First-principles data

## Al5P2AsN2 [I-4m2]
DFT (LDA) results
me*: 0.34 m0

## Cu2HOCl [P4mm]
r²SCAN+D3(BJ) results
me*: 0.45 m0

## Ag2GaBSe4 [I-4]
DFT-PBEsol results
me*: 0.09 m0

## Li3Mg2BiO6 [C2/m]
DFT-PBEsol results
me*: 0.54 m0

## Li2HgGeS2Se2 [C2]
DFT (r2SCAN) results
me*: 0.20 m0

## MgSnN2 [I41/amd]
DFT (r2SCAN) results
me*: 0.20 m0

## Y2SSeH2 [P-3m1]
DFT (r2SCAN) results
me*: 0.32 m0

## LaAlB2O6 [R-3]
DFT-PBEsol results
remark: doubtful
me*: 3.09 m0

## Bi7AsS12 [Pm]
r²SCAN+D3(BJ) results
me*: 0.66 m0

## CdSnZn2Te4 [I-4]
vdW-DF2 results
me*: 0.31 m0

## TiAs2O6F2 [P-3m1]
rVV10 results
remark: doubtful
me*: 0.81 m0

## HfZr2O6 [Cm]
MVS results
me*: 1.21 m0